r2SCAN predicts that Y$_4$C$_2$Bi (No. 63) has an avg. Bader vol. (Y) of 16.8 Å³, an avg. Bader vol. (C) of 22.5 Å³ and an avg. Bader vol. (Bi) of 41.4 Å³.
r2SCAN predicts that DyNi2Ga3 (#191) has an avg. Bader vol. (Dy) of 16.4 Å³, an avg. Bader vol. (Ni) of 14.4 Å³ and an avg. Bader vol. (Ga) of 15.7 Å³.
r2SCAN predicts that ZrTa(PO4)3 (R3c) has an avg. Bader vol. (Zr) of 9.9 Å³, an avg. Bader vol. (Ta) of 9.0 Å³, an avg. Bader vol. (P) of 2.7 Å³ and an avg. Bader vol. (O) of 16.8 Å³.
r2SCAN gives AcAg5S4 (P-1) an avg. Bader vol. (Ag) of 22.6 Å³, an avg. Bader vol. (Ac) of 24.2 Å³ and an avg. Bader vol. (S) of 26.2 Å³.
r2SCAN gives niobium rhodium silicide (Nb$_2$RhSi$_2$) (No. 127) an avg. Bader vol. (Nb) of 14.0 Å³, an avg. Bader vol. (Rh) of 18.3 Å³ and an avg. Bader vol. (Si) of 14.2 Å³.
r2SCAN+rVV10 gives platinum gold antimonide (PtAu$_2$Sb$_6$) (No. 162) an avg. Bader vol. (Pt) of 25.7 Å³, an avg. Bader vol. (Au) of 23.5 Å³ and an avg. Bader vol. (Sb) of 26.0 Å³.
r2SCAN gives scandium palladium nitride (Sc$_3$PdN) (No. 221) an avg. Bader vol. (Sc) of 11.5 Å³, an avg. Bader vol. (Pd) of 35.4 Å³ and an avg. Bader vol. (N) of 13.9 Å³.
r2SCAN predicts that vanadium manganese phosphide (VMnP$_2$) (No. 26) has an avg. Bader vol. (V) of 9.5 Å³, an avg. Bader vol. (Mn) of 9.9 Å³ and an avg. Bader vol. (P) of 18.0 Å³.